Computed values

(001)-oriented Ca2Ir2GaAl surface [C2/c], 6.2 Å slab; PBEsol; work function: 3.75 eV
(110)-oriented TiNbPdZn surface [P4mm], 7.9 Å slab; vdW-DF-cx; work function: 3.83 eV
Mo3Al8 [C2/m], (100) surface, 4.5 Å film; HSEsol; work function: 3.99 eV
(11-20)-oriented Ti4ZnGeC2 surface [P-6m2], 7.6 Å slab; PBEsol; work function: 3.42 eV
LaAlGe, (110) film, about 8 Å thick; PBEsol; work function: 3.63 eV
(100)-oriented W3CrB4 surface [Imm2], 4.6 Å slab; r2SCAN; work function: 4.59 eV
(010)-oriented Sr2AuIn3 surface [Cm], 9.7 Å slab; PBEsol+D3(BJ); work function: 3.64 eV
(100)-oriented PtZn3 surface [I4/mmm], 5.6 Å slab; r²SCAN+SOC; work function: 4.52 eV
(10-10)-oriented Mn2Co3Ge surface [P-3m1], 6.9 Å slab; HSE06 (remark: doubtful); work function: 4.34 eV
(10-10)-oriented Fe4Co surface [P-3m1], 6.3 Å slab; HSE06 (remark: doubtful); work function: 4.62 eV
TaMo3 [P4/nmm], (101) surface, 9.2 Å film; PBEsol; work function: 3.91 eV
(100)-oriented Sc5SiTe4 surface [I4/m], 13.6 Å slab; HSE06; work function: 3.09 eV
(001)-oriented PdCuSn surface [I4/mmm], 20.3 Å slab; r2SCAN; work function: 4.52 eV
(100)-oriented Ni2AuZn surface [I-4m2], 7.5 Å slab; BLYP (remark: doubtful); work function: 4.29 eV
MgYAuAg, (110) film, ~7 Å thick, outermost Ag replaced by Hg; HSEsol; work function: 3.59 eV
(100)-oriented CaRhSiN surface [P4/nmm], 5.8 Å slab; r²SCAN+D3(BJ) (remark: doubtful); work function: 3.71 eV
(010)-oriented La2CuSn6 surface [Amm2], 4.5 Å slab; PBEsol; work function: 4.17 eV
(001)-oriented NiCr2S4 surface [C2/m], 5.1 Å slab; PBEsol; work function: 5.36 eV
ZrNbO4 [C2/m], (001) surface, 12.8 Å film; r2SCAN (remark: doubtful: a missing or small moment may come from starting with too little spin, or none); work function: 2.32 eV
(10-10)-oriented Sc4RhPd2Ga surface [R-3m], 4.0 Å slab; HSE06; work function: 3.25 eV
(101)-oriented NiAuIn4 surface [P4/mmm], 11.0 Å slab; PBEsol; work function: 4.14 eV
(100)-oriented IrB2 surface [Pmmn], 4.7 Å slab; PBEsol; work function: 5.74 eV
purple gold (AuAl2), (311) slab, 12.7 Å slab; r²SCAN+SOC; work function: 4.70 eV
(001)-oriented W2Mo surface [Cmcm], 11.1 Å slab; mTASK; work function: 4.14 eV